Simulation summary

HSE03 gives Pb1 S1 Se1 Sn1(112̄0) in R3m (slab thickness = 6.4 Å) a calculated direct gap Eg,dir of 1.107 eV.
r2SCAN+D3(BJ) gives Se1 Te5 in C2 an arithmetic mean of the Voigt and Reuss shear moduli of 14.13 GPa, a Young's modulus E in the Hill approximation of 34.86 GPa, a mixing energy relative to Te and Se in the P3121 structure of -2.212 meV per atom, a ν_VRH of 0.233, a longitudinal acoustic velocity (polycrystalline average) of 2.604 km/s and an isotropic aggregate VS of 1.536 km/s.
GGA-PBEsol predicts that YInSiGeO7 in P1 (remark: doubtful: it includes the strain energy of another functional's geometry) has an E_form of -2.5 eV per atom.
SevenNet-l3i5 (machine-learned potential) predicts that a neutral Se vacancy (site 5 of 6) in Sb4Se3Te3 in Pm (40-atom cell, from the pure elements) (remark: doubtful: it includes the strain energy of another functional's geometry) has a ΔEf of 0.9 eV.
GGA-PBE gives S substituting for P in Ga4AsPSb2 in Pm (1 in 4) a substitution energy of 0.2 eV.
GGA-PBEsol predicts that C substituting for N in BAlNP in R3m (1 in 7) has a unit-cell parameter a of 3.157 angstrom, a length of lattice vector c of 16.04 angstrom, a ⟨dNN⟩ at the dopant site of 1.586 angstrom and a volumetric strain based on volume per atom of 0.842 %.
r²SCAN predicts that a (110) surface slab of Ag1 Li1 (around 13 angstroms thick, outermost lithium swapped out for zirconium) has an E_vac − EF of 3.4 eV.
LDA gives ordered Mg₀.₄Cd₀.₂Hg₀.₄S(100) in I4̄m2 (slab thickness = 6.1 Å) a ⟨dNN⟩ of 2.427 angstrom and a min. internuclear distance of 2.357 angstrom.
GGA-PBE predicts that a neutral Si interstitial in α-ThSi2-type LaSi2 in I41/amd (30-atom cell) has a mean density of states in a window of roughly ±0.4 eV centred on EF of 0.429 states/eV per atom.
GGA-PBEsol gives a neutral B interstitial in ThIr2Si2 in P4/nmm (30-atom cell) a mean density of states in a window of roughly ±0.4 eV centred on EF of 0.396 states/eV per atom.
r²SCAN gives germanium substituting for arsenic (next to 2 Ga and 2 In) in As3 Ga1 In2 in Imm2 (1/15 substitution) a unit-cell parameter a of 4.202 angstrom, a unit-cell parameter b of 12.61 angstrom, a length of lattice vector c of 5.999 angstrom, a mean dopant-site bond length (CN = 4) of 2.535 angstrom and a volumetric strain based on volume per atom of 0.077 %.
GGA-PBE gives gallium substituting for silicon in thortveitite (scandium disilicate) (1/6 substitution) a substitution energy of 5.6 eV.